Calculated properties

| Formula | Symmetry | Case | expt. | Functional | Computed band gap [eV] |
|---|---|---|---|---|---|
| PtNiFe | Cmcm, No. 63 | - | - | PBEsol+DMFT | 0.00 |
| Fr4OCl2 | I4/mmm, No. 139 | (100) facet, 14.5 Å thin film | - | HISS | 1.78 |
| diiron boride | I4/mcm, No. 140 | (100) facet, 7.5 Å thin film | bulk Fe2B (I4/mcm): band gap = 0 eV (a metal, no gap) | r2SCAN | 0.00 |
| calcium peroxide | Immm, No. 71 | - | - | optB88-vdW | 1.86 |
| Sn3Nb2 | Cmce, No. 64 | (001) facet, 14.2 Å thin film | - | PBEsol | 0.00 |
| Ba3O2 | I41md, No. 109 | (110) facet, 10.9 Å thin film | - | HSE06 | 0.00 |
| AuRbS2 | P4/mbm, No. 127 | - | - | DD-r2SCANH | 2.52 |
| Cd4BeTe5 | Imm2, No. 44 | (100) facet, 6.7 Å thin film | - | r2SCAN | 2.06 |
| FeUAs2 | P4/nmm, No. 129 | (100) facet, 3.9 Å thin film | - | LDA | 0.00 |
| Y3Sb2Se | P-3m1, No. 164 | (11-20) facet, 4.2 Å thin film | - | HISS+SOC | 0.00 |
| TiO2 | P63/mmc | - | TiO2 (tetragonal): band gap = 3.1 eV | HSE06 | 5.00 |
| Al3CuRu2 | - | (010) film, around 12 Å thick, {110} surface in the parent cubic setting, substitutional W on the outermost Ru sites | - | BLYP | 0.00 |
| Ga2Pt2Ca | P4/nmm, No. 129 | (100) facet, 4.1 Å thin film | - | HISS+SOC | 0.00 |
| AlAuCaSr | Amm2, No. 38 | (110) facet, 10.9 Å thin film | - | HSE06 | 0.00 |
| LaMg4Ba3 | P4/mmm, No. 123 | (110) facet, 14.6 Å thin film | - | r2SCAN+D3(BJ)-ATM | 0.00 |
| MoNbHf4C4N2 | C2, No. 5 | - | - | mBEEF | 0.00 |